Computed values

We ran HSE03 on a (010)-oriented film of O<sub>4</sub>TiV (~8 Å slab cut parallel to {100} of the tetragonal parent structure, with S occupying the outermost O sites) and found that its magnetization M is 0.17 μ_B/atom.
We ran HSE on Co<sub>2</sub>Ga<sub>3</sub>Mn(110) in P4/mmm (7.8 Å thick layer) and found that its electronic DOS in a window of about ±0.2 eV centered on the Fermi energy is 0.220 states/eV per atom, its DOS spin polarization near E<sub>F</sub> is 1.22 % and its maximum site-projected spin moment is 4.019 μ_B.
We ran GGA-PBEsol on Co<sub>3</sub>Fe<sub>2</sub> in P-6m2 (remark: doubtful) and found that its a is 2.447 Å and its unit cell dimension c is 19.61 Å.
When Ag at the Cd position (Ag<sub>Cd</sub>) in CdCrF<sub>6</sub> in R-3 (on 1 of 4 sublattice sites) is calculated with r2SCAN+rVV10, the net spin magnetisation per cell is 7 μ_B and the maximum site-projected spin moment is 1.720 μ_B.
We ran r²SCAN on Li at the Sn position (Li<sub>Sn</sub>) in SnTi<sub>3</sub> in Pm-3m (on 1 of 8 sublattice sites) and found that its a is 4.141 Å, its average distance from the dopant site to its 12 nearest neighbors is 2.922 Å and its per-atom volume change ΔV/V<sub>0</sub> is -0.992 %.
When Pt at the Co position (Pt<sub>Co</sub>) in CoNi in I4<sub>1</sub>/amd (on 1 of 16 sublattice sites) is calculated with GGA-PBEsol, the energy of substitution is -0.14 eV.
When LiSc2NbN4 in Fmm2 is calculated with r2SCAN+D3(BJ)-ATM, the calculated maximum bandgap in the neighbourhood of the Fermi energy is 0.972 eV and the calculated ε(lowest unoccupied) − ε(highest occupied) is 0.972 eV.
When Ga at the Ge position (Ga<sub>Ge</sub>) (site 2 of 4) in Ge<sub>6</sub>Ta<sub>5</sub>V<sub>5</sub> in Amm2 (on 1 of 12 sublattice sites) is calculated with r²SCAN, the a is 4.999 Å, the b-axis lattice constant is 12.87 Å, the unit cell dimension c is 7.502 Å, the average distance from the dopant site to its 11 nearest neighbors is 2.681 Å and the per-atom volume change ΔV/V<sub>0</sub> is 0.089 %.